ordered InP₀.₈Sb₀.₂(010) in Cm, 6.4 Å slab by GGA-PBEsol => CBM depth below vacuum 4.6 eV
Ru3PtGeSi3, (110) film, about 11 Å thick, with V for the outermost Si by r²SCAN => magnetic moment 0.2 μB/atom
TiRbSe₂ in C2/c by r²SCAN+rVV10 (remark: doubtful: it includes the strain energy of another functional's geometry) => heat of formation -1.4 eV/atom
PtPdGe in P6₃mc, germanium-site aluminum (Al_Ge), 1 in every 12 substituted by optPBE-vdW (remark: doubtful: it includes the strain energy of another functional's geometry) => substitutional energy -1.2 eV
Zn₂Rh₃Mo(110) in P4/mmm, 4.0 Å slab by HSE => workfunction 4.7 eV
ordered SnS₀.₅Te₀.₅ in Pmc2₁ by PET-MAD-S 1.6 (machine-learned potential) => bulk modulus B0 23 GPa
CaLaCo4P4 in P4/mmm by HSE => computed electronic band gap 0.0 eV
Bi₂PtSr₆ in P6̄2m by PET-OMat-S (machine-learned potential) => lowest zone-centre optic mode frequency (negative when imaginary) 42.86 cm⁻¹
Al₄Ag₆Y in P6̄m2 by GGA-PBEsol => density of states within about 0.4 eV of the Fermi energy 0.339 states/eV per atom
Ni7GaP2 in I4/mmm, neutral P vacancy, 50-atom cell, from the pure elements by MACE-MPA-0 (machine-learned potential) => formation energy E_f 3.1 eV
Sn₂Si₃C₂Ge₃(100) in I4̄m2, 5.6 Å slab by r²SCAN (remark: doubtful: it includes the strain energy of another functional's geometry) => surface energy σ 1.2 J/m²
Mo₂W₅ in R3̄m, neutral vacancy on the tungsten sublattice (V_W) (next to 4 Mo and 4 W), supercell of 28 atoms by HSE => density of states within about 0.4 eV of the Fermi energy 0.396 states/eV per atom
beta-SrCN₂(112̄0), 3.9 Å slab by r²SCAN+rVV10 => ionization energy 4.9 eV
RhAgRb₂Cl₆(101̄0) in P3̄m1, 12.0 Å slab by GGA-PBEsol => CBM depth below vacuum 3.5 eV
Cu₃Zr(0001) in P6₃/mmc, 6.3 Å slab by HSE (remark: doubtful: it includes the strain energy of another functional's geometry) => surface energy σ 1.7 J/m²
Al₂CuNi(112̄0) in R3m, 4.1 Å slab by LDA (remark: doubtful: it includes the strain energy of another functional's geometry) => surface energy σ 1.8 J/m²